Crystal & Symmetry & System & Method & Aluminum-27 nuclear quadrupole coupling eQV_zz/h [MHz] & Voronoi atomic spin population ρ [electrons] \\
\hline
wurtzite AlN & P63mc & Li on Al's site next to Mg on Al's site, charge 0, spin 3/2, about Cs symmetry, nucleus: Al with 4 N at 1.86 to 1.89 Å, 1.86 Å from the atom with the most spin, mean of 2 alike & DD-PBE0 on HSE06 geometries & 2.13 & -0.001 \\